{"formula": "first intermediate on the HF2⁻ route, with NH4⁺, for aqueous cleavage of the Ti–O bond of Ti(OH)3–OTi(OH)3 (cluster model of TiO2)", "case": "3 further explicit waters, etchant at 1 mol/L, its parts already together, a path on which the metal first binds the new group; at this point: with the bond whole and a new group other than water on the metal", "xc": "B3LYP-D4/C-PCM", "angle between the new bond and the bond to the leaving group [degrees]": 102}